According to GGA-PBEsol, a (10$\bar{1}$1) slab of Mn$_{3}$Sn$_{2}$ (~9 Å thick, outermost Sn replaced by Pb) (remark: doubtful) has an E$_{vac}$ − E$_{F}$ of 4.36 eV.